Computed values

one F atom replacing one O atom in amorphous In-Ga oxide (In:Ga atomic ratio 3:1), O site, pre-defect bonds 1.84/1.88 Å to Ga and 2.18 Å to In, EF = EC, vs. ½F₂ and ½O₂
functional: hybrid DFT (HSE06)
remark: a learned potential made the glass; not checked against measurements; one site in one model
formation energy (charge +1): -0.48 eV

C40 vanadium disilicide
functional: r²SCAN+rVV10//rev-vdW-DF2
remark: only collinear orders in a small cell were searched
net magnetic moment per formula unit: 0.25 μB
largest atomic moment: 0.24 μB

reaction CrO₂Cl₂(g) + SiH₄(g) → CrO₂(SiH₃)Cl(g) + HCl(g)
functional: PW6B95-D3(BJ)//ωB97X-D3(BJ)
remark: not checked against measurements; a lower saddle may exist
activation enthalpy at 298 K (from separated reactants, singlet path): 153.2 kJ/mol

F-segregated Mo(001)/TiN(001) coincidence interface, Mo replaced by a solute atom 0.9 Å from the interface, coverage one solute per 0.79 nm², 8 and 9 surface cells matched, relative rotation 45°, TiN strained -0.7% and -0.7%
functional: DFT (r2SCAN)
remark: not checked against measurements; an idealized interface, with no sites tried inside the TiN; the solute relaxes over 1 Å off that site
segregation energy from a substitutional site in bulk Mo (negative if bound): -3.94 eV